Calculated properties

With r2SCAN, we obtain for Ti2Ni2Sn [P42/mnm] an imaginary part of the dielectric constant due to interband transitions at 0.5 eV of 50, an imaginary part of the dielectric constant due to interband transitions at 0.75 eV of 52, an imaginary part of the dielectric constant due to interband transitions at 1 eV of 45, an imaginary part of the dielectric constant due to interband transitions at 1.25 eV of 38, an imaginary part of the dielectric constant due to interband transitions at 1.5 eV of 38 and an imaginary part of the dielectric constant due to interband transitions at 2 eV of 27.
Calculations on LaV6Sn6 [P6/mmm] with r2SCAN yield a computed energy gap of 0.0 eV.
With r2SCAN, we obtain for ferroelectric colemanite (CaB3O4(OH)3·H2O) a mean atoms-in-molecules (AIM) charge on Ca of 1.68 e, a mean atoms-in-molecules (AIM) charge on H of 0.62 e, a mean atoms-in-molecules (AIM) charge on B of 2.43 e and a mean atoms-in-molecules (AIM) charge on O of -1.51 e.
With r²SCAN+rVV10, we obtain for C5H5O2N3 [P21/m] a splitting of the top two valence bands of 0.06 eV.
With r2SCAN, we obtain for Ba2PtAu3Ga4 [P-4m2] a Re(ε) at 633 nm of -13 and an imaginary dielectric function ε_2(633 nm) of 19.
Calculations on KThO(AsO4) [C2/c] with r2SCAN yield a mean atoms-in-molecules (AIM) charge on K of 0.87 e, a mean atoms-in-molecules (AIM) charge on Th of 2.81 e, a mean atoms-in-molecules (AIM) charge on As of 2.84 e and a mean atoms-in-molecules (AIM) charge on O of -1.30 e.
With r2SCAN, we obtain for SrPd2AuGe [P4/nmm] an unscreened plasma frequency of 4.10 eV, an rms Fermi velocity ⟨v_F²⟩^(1/2) of 5.90 ×10⁵ m/s, a product of resistivity and mean free path of 18.4 ×10⁻¹⁶ Ω m², a lowest Drude plasma frequency of 3.72 eV, a largest principal plasma frequency of 4.77 eV and a product of resistivity and electron mean free path along the most favourable axis of 13.2 ×10⁻¹⁶ Ω m².
Calculations on Ac2Pu2O7 [Fd-3m] with r²SCAN shifted to the HSE06 gap yield a refractive index in the long-wavelength limit of 2.03, an electronic dielectric constant of 4.14, an index of refraction at 589 nm of 2.09, an Abbe value of 24, an absorption threshold for vertical transitions at α = 1 μm⁻¹ of 3.26 eV and a computed optical absorption onset relative to E_g of 0.16 eV.
With r²SCAN+rVV10, we obtain for Rb2UTe4 [I4/mmm] an unscreened plasma frequency of 0.54 eV, an rms Fermi velocity ⟨v_F²⟩^(1/2) of 1.46 ×10⁵ m/s, a product of resistivity and mean free path of 354 ×10⁻¹⁶ Ω m², a lowest Drude plasma frequency of 0.21 eV, a largest principal plasma frequency of 0.65 eV and a product of resistivity and electron mean free path along the most favourable axis of 250 ×10⁻¹⁶ Ω m².
Calculations on Mg3Zn2Al [Fd-3m] with r2SCAN yield a Zn 3d PDOS at E_F (states/eV/Zn atom) of 0.008 and an Al 3p PDOS at E_F (states/eV/Al atom) of 0.29.
Calculations on Sc3RuZn2 [Cmmm] with r2SCAN yield a 3d-projected electron count per Sc site in the occupied bands of 2.0, an occupied Sc 3d band center relative to the Fermi level of -1.77 eV, a 4d-projected electron count per Ru site in the occupied bands of 7.6, an occupied Ru 4d band center relative to the Fermi level of -2.11 eV, a 3d-projected electron count per Zn site in the occupied bands of 9.9 and an occupied Zn 3d band center relative to the Fermi level of -7.27 eV.
Calculations on CaPaNb2O8 [I-4] with r2SCAN yield a distance between the nearest niobium and oxygen atoms of 1.87 Å, a distance between the nearest protactinium and oxygen atoms of 2.36 Å and a distance between the nearest calcium and oxygen atoms of 2.42 Å.
With r2SCAN, we obtain for Sr2Pd6P3 [P-62m] a C11 of 170 GPa, a C12 of 82.4 GPa, a C13 of 79.2 GPa, a C33 of 175 GPa and a C44 of 48.4 GPa.
Calculations on Ba2Pd5Si4 [Fmmm] with r2SCAN yield a mean atoms-in-molecules (AIM) charge on Ba of 1.30 e, a mean atoms-in-molecules (AIM) charge on Pd of -0.80 e and a mean atoms-in-molecules (AIM) charge on Si of 0.34 e.
Calculations on Ce2W2N5H [Amm2] with r2SCAN yield a net spin moment of 0.2 Bohr magnetons per atom.
Calculations on Rb2PuO3 [C2/m] with r2SCAN yield a formation energy per atom of -2.5 eV/atom.
Calculations on Ni6Ge2Si [P-62m] with r2SCAN yield a shear modulus of elasticity of 54.8 GPa, a Young's modulus of elasticity of 150 GPa, a ν of 0.37, a calculated density of 8.40 g/cm^3, an inverse volume compressibility of 177 GPa and an A_U of 4.5.
With r2SCAN, we obtain for IrGaAl4 [I41/amd] an imaginary part of the dielectric constant due to interband transitions at 0.5 eV of 94, an imaginary part of the dielectric constant due to interband transitions at 0.75 eV of 39, an imaginary part of the dielectric constant due to interband transitions at 1 eV of 24, an imaginary part of the dielectric constant due to interband transitions at 1.25 eV of 15, an imaginary part of the dielectric constant due to interband transitions at 1.5 eV of 10 and an imaginary part of the dielectric constant due to interband transitions at 2 eV of 8.2.
With r2SCAN, we obtain for SrGaO(BO3) [Pccn] a 4s-projected electron count per Ga site in the occupied bands of 0.5, a centre of gravity of the occupied Ga 4s states with respect to the top of the valence band of -5.61 eV, a 4p-projected electron count per Ga site in the occupied bands of 0.8, a centre of gravity of the occupied Ga 4p states with respect to the top of the valence band of -3.34 eV, a 2p-projected electron count per B site in the occupied bands of 1.0 and a centre of gravity of the occupied B 2p states with respect to the top of the valence band of -3.69 eV.
With r2SCAN, we obtain for Zr [R-3m] a C11 of 143 GPa, a C12 of 71.4 GPa, a C13 of 59.9 GPa, a C33 of 167 GPa, a C44 of 28.7 GPa and a C14 of 1.6 GPa.
With r2SCAN, we obtain for NiPd6Ga2 [Fmmm] a mean atoms-in-molecules (AIM) charge on Ni of 0.28 e, a mean atoms-in-molecules (AIM) charge on Pd of -0.28 e and a mean atoms-in-molecules (AIM) charge on Ga of 0.71 e.
With r²SCAN+rVV10, we obtain for C12H10Ho2O16 [P-1] a 2p-projected electron count per O site in the occupied bands of 4.8 and a centre of gravity of the occupied O 2p states with respect to the top of the valence band of -3.35 eV.
With r2SCAN, we obtain for Ag14SnGe [Amm2] a 4s-projected electron count per Ge site in the occupied bands of 1.7, an occupied Ge 4s band center relative to the Fermi level of -8.11 eV, a 4p-projected electron count per Ge site in the occupied bands of 3.1 and an occupied Ge 4p band center relative to the Fermi level of -3.48 eV.
Calculations on lithiomarsturite (LiCa2Mn2Si5O14(OH)) with r²SCAN+U shifted to the HSE06 gap yield a RI at 589 nm (vibration direction 17° from a) of 1.67, a n(589 nm) at 35° from c of 1.67 and a refractive index n at 55° from [010] (λ = 589 nm) of 1.69.